With PBEsol on HSE06 geometries, we obtain for the Al-F pair (Al_Si–F_C) in 4H-SiC (P63mc, no. 186) (4H polytype, charge +1, spin 1/2, on the hexagonal site of Si and the quasi-cubic site of C, about Cs symmetry, nucleus: F with 1 Si at 1.77 Å and 1 Al at 1.95 Å, part of the defect, 2.48 Å from the atom with the most spin) (remark: this charge is never the stable one) an integrated spin magnetization in the atom's Voronoi volume of 0.113 electrons.
With r2SCAN on HSE06 geometries, we obtain for the As-S pair (As_Si–S_Si) in diamond cubic Si (charge 0, spin 1/2, about Cs symmetry, nucleus: Si with 4 Si at 2.36 to 2.37 Å, 5.87 Å from the atom with the most spin, mean of 2 alike) (remark: the cell is far too small for this state) an integrated spin magnetization in the atom's Voronoi volume of 0.010 electrons.
Calculations on the C-Sc pair (C_O–Sc_Hf) in baddeleyite-type HfO2 (charge 0, spin 1/2, on the O site with 3 Hf at a mean 2.08 Å, about C1 symmetry, nucleus: Sc with 6 O at 2.11 to 2.22 Å and 1 C at 2.29 Å, part of the defect, 2.29 Å from the atom with the most spin) with DD-PBE0 on HSE06 geometries yield an integrated spin magnetization in the atom's Voronoi volume of 0.011 electrons.
Calculations on the Si-N pair (Si_Al–N_i) in w-AlN (charge +1, spin 1/2, about Cs symmetry, nucleus: Si with 4 N at 1.70 to 1.76 Å, part of the defect, 1.7 Å from the atom with the most spin) with r2SCAN on HSE06 geometries yield an integrated spin magnetization in the atom's Voronoi volume of 0.012 electrons.